Mg6La4CdAg in Fmm2, #42
functional: BEEF-vdW
density of states within about 0.4 eV of the Fermi level: 0.924 states/eV per atom

ordered Cd0.25Zn0.75S0.25Se0.75 in P3m1, #156
functional: MACE-MPA-0 (machine-learned potential)
formation energy: -0.7 eV/atom

AuSnIn2 in Pm, #6
functional: r2SCAN+SOC
calculated band gap: 0.0 eV

tungsten sulfide tetrachloride in P-1, #2
functional: HISS
calculated smallest direct gap: 3.236 eV